gaseous CuCl2⁺, rearranged, cation of: copper dichloride by ωB97M-V//ωB97X-D3(BJ) → ground-state 2S + 1 value 1
amorphous HfO2, reaction Hf-O + H2 → Hf-H + H-O of one molecule with one Hf-O bond, at one 2.17 Å bond picked as typical, with the attacked Hf bonded to 7 O, and the leaving O to 4 Hf at angles of 101°, 106° and 130° to the bond by r2SCAN+rVV10 (remark: a learned potential made the glass; rough, as the saddle's unstable mode wasn't resolved; the attacked bond doesn't fully break) → ZPE correction to the barrier measured from the separated reactants (free gas and empty glass) 0.19 eV